Computed values

When interstitial O in monoclinic ZrO2 (P21/c) (net spin 1 μB at charge -1 and 0 μB at charge -2) is calculated with HISS + one-dimensional multiphonon theory with HSE06 coupling (remark: one charge is never the lowest (negative U); the host also self-traps holes; from an extrapolated curve; such values missed their lab check badly, and real capture can be far faster), the direct nonradiative multiphonon hole capture cross section at T = 300 K, initial charge state -2 is 1.4e-15 cm².
We ran HISS + one-dimensional multiphonon theory with HSE06 coupling on a Ru-for-In substitution (Ru_{In}) in bixbyite In2O3 (Ia-3, No. 206) (In site with 6 O ligands, mean bond length 2.18 Å, net spin moment 3 μB when the charge is +2 and 2 μB when it is +1) (remark: from an extrapolated curve; other routes probably dominate; depends on where the coupling is taken; such values missed their lab check badly, and real capture can be far faster) and found that its direct nonradiative multiphonon electron capture cross section at T = 300 K, initial charge state +2 is 1.4e-18 cm².
When a Co-for-Ti substitution (Co_{Ti}) in rutile (TiO2) (spin-polarized, total moment 2 μB at charge state +1 and 1 μB at charge state 0) is calculated with HISS + one-dimensional multiphonon theory with HSE06 coupling (remark: one charge is never the lowest (negative U); the same atoms are lower as another defect; a lower electronic state was found; a real capture probably passes through an excited state; depends on the cell's size; from an extrapolated curve; other routes probably dominate; such values missed their lab check badly, and real capture can be far faster), the direct nonradiative multiphonon electron capture cross section at T = 300 K, initial charge state +1 is 4.5e-23 cm².
When a N-for-O substitution (N_{O}) in polar orthorhombic HfO2 (Pca21, No. 29) (O site with 3 Hf ligands, mean bond length 2.10 Å, net spin moment 0 μB when the charge is +1 and 1 μB when it is 0) is calculated with r²SCAN + one-dimensional multiphonon theory with HSE06 coupling (remark: a lower electronic state was found; the carrier changes its orbital on the way; one vibration describes it poorly; such values missed their lab check badly, and real capture can be far faster), the direct nonradiative multiphonon hole capture cross section at T = 300 K, initial charge state 0 is 1.9e-19 cm².
We ran HSE06 + one-dimensional multiphonon theory on a Ge–H defect pair (Ge_{Si}–H_{i}) in beta-Si3N4 (overall spin moment 1 μB when the defect charge is -2, 0 μB when it is -3, metastable arrangement when it is -2) (remark: it has rearranged away from the named sites; one charge is never the lowest (negative U); the pair isn't bound at some charges; the repulsion is overstated; such values missed their lab check badly, and real capture can be far faster) and found that its direct nonradiative multiphonon electron capture cross section at T = 300 K, initial charge state -2 is 1.5e-20 cm², its direct nonradiative multiphonon electron capture cross section at T = 150 K, initial charge state -2 is 4.7e-22 cm², its direct nonradiative multiphonon electron capture cross section at T = 450 K, initial charge state -2 is 7.1e-20 cm², its direct multiphonon electron capture coefficient at 300 K for the defect in charge state -2 is 2.1e-13 cm³/s and its local Arrhenius activation energy of the electron-capture cross-section σn at about 300 K, trap charge -2 before capture is 0.11 eV.
When a vacancy of Hf in HfZrO4 (Pc) (net spin 1 μB at charge -1 and 0 μB at charge -2) is calculated with HSE06 + one-dimensional multiphonon theory (remark: such values missed their lab check badly, and real capture can be far faster), the direct nonradiative multiphonon electron capture cross section at T = 300 K, initial charge state -1 is 1.4e-24 cm², the direct nonradiative multiphonon electron capture cross section at T = 450 K, initial charge state -1 is 5.5e-23 cm² and the direct multiphonon electron capture coefficient at 300 K for the defect in charge state -1 is 1.2e-17 cm³/s.
We ran DD-r²SCAN + one-dimensional multiphonon theory with HSE06 coupling on C on O's site next to interstitial H in beta-Ga2O3 (C2/m) (on the O site with 3 Ga neighbours at a mean 1.91 Å, net spin 1 μB at charge 0 and 0 μB at charge -1) (remark: one charge is never the lowest (negative U); the host also self-traps holes; from an extrapolated curve; other routes probably dominate; such values missed their lab check badly, and real capture can be far faster) and found that its direct nonradiative multiphonon hole capture cross section at T = 300 K, initial charge state -1 is 1.7e-23 cm².
When Mg on Ga's site next to a vacancy of Ga in wurtzite GaN (P63mc) (net spin 2 μB at charge -2 and 1 μB at charge -3) is calculated with HSE06 + one-dimensional multiphonon theory (remark: the pair isn't bound at some charges; from an extrapolated curve; such values missed their lab check badly, and real capture can be far faster), the direct nonradiative multiphonon electron capture cross section at T = 300 K, initial charge state -2 is 1e-20 cm², the direct nonradiative multiphonon electron capture cross section at T = 150 K, initial charge state -2 is 1e-21 cm², the direct nonradiative multiphonon electron capture cross section at T = 450 K, initial charge state -2 is 3e-20 cm², the direct multiphonon electron capture coefficient at 300 K for the defect in charge state -2 is 2.6e-13 cm³/s and the local Arrhenius activation energy of the electron-capture cross-section σn at about 300 K, trap charge -2 before capture is 0.08 eV.
We ran r²SCAN + one-dimensional multiphonon theory with HSE06 coupling on a P–C defect pair (P_{C}–C_{i}) in 4H-SiC (at the h site of C, total magnetic moment 0 μ_B for q = +1 and 1 μ_B for q = 0) (remark: may be a broken-symmetry spin state; it has rearranged away from the named sites; the carrier moves to other atoms on the way, and a lower barrier may exist; such values missed their lab check badly, and real capture can be far faster) and found that its direct nonradiative multiphonon hole capture cross section at T = 300 K, initial charge state 0 is 1.3e-18 cm².
When Mg on Sn's site in rutile SnO2 (P42/mnm) (net spin 1 μB at charge -1 and 0 μB at charge -2) is calculated with HISS + one-dimensional multiphonon theory with HSE06 coupling (remark: from an extrapolated curve; near or past the s-wave limit, so it only shows fast capture; such values missed their lab check badly, and real capture can be far faster), the direct nonradiative multiphonon hole capture cross section at T = 300 K, initial charge state -2 is 8.5e-13 cm².
When a Tc-for-Al substitution (Tc_{Al}) in alpha-Al2O3 (R-3c, No. 167) (spin-polarized, total moment 1 μB at charge state +3 and 2 μB at charge state +2) is calculated with DD-r²SCAN + one-dimensional multiphonon theory with HSE06 coupling (remark: the repulsion is overstated; depends on where the coupling is taken; such values missed their lab check badly, and real capture can be far faster), the direct nonradiative multiphonon hole capture cross section at T = 300 K, initial charge state +2 is 2.8e-22 cm².
We ran DD-r²SCAN + one-dimensional multiphonon theory with HSE06 coupling on an In–vacancy defect pair (In_{Zn}–Va_{Zn}) in zincite (ZnO) (spin-polarized, total moment 1 μB at charge state 0 and 0 μB at charge state -1) (remark: the carrier changes its orbital on the way; such values missed their lab check badly, and real capture can be far faster) and found that its direct nonradiative multiphonon electron capture cross section at T = 300 K, initial charge state 0 is 1.8e-19 cm².